CdPbSSe in R3m / PET-OMAD-S (machine-learned potential) / G_Hill: 24.60 GPa / E_Hill: 65.26 GPa / elastic modulus C11: 92.85 GPa / elastic modulus C12: 47.73 GPa / elastic modulus C13: 47.66 GPa / elastic modulus C33: 91.37 GPa
ordered Hf₀.₅Ti₀.₅N in P6̄m2 / PW91 / mean density of states in a window of roughly ±0.4 eV centred on EF: 0.262 states/eV per atom
CMo₂NRuTi in Pmm2, 2 + 2 superlattice / r²SCAN / volume: 11.9 Å³ per atom
Pt3Pb2TeS in R3m / MACE-MPA-0 (machine-learned potential) / enthalpy of formation: -0.27 eV atom⁻¹